DFT results

Calculations on a Zn atom (bonded to 4 O at 1.90 to 2.09 Å) in amorphous InGaZnO<sub>4</sub> with a low mass density of 4.75 g cm⁻³ (undefected host, quenched structure no. 2) with LAK on r2SCAN geometries (remark: such values missed their lab check; a learned potential made the glass) yield a quadrupole coupling C_Q of ⁶⁷Zn of 23.0 MHz.